Calculated properties

Task: estimate the DFT-r2SCAN result for BaSrFe2Co2P4 (C222) (2/2 SL).
Answer: average bond length from Sr to its 20 closest atoms 3.476 Å